{"compound": "Zn2FeScO5", "space_group": "P63/mmc", "method": "r2SCAN+U", "formation energy [eV/atom]": -2.31}
{"compound": "MnWO4(SeO3)", "space_group": "P-1", "method": "r2SCAN+U+rVV10", "formation energy [eV/atom]": -1.58}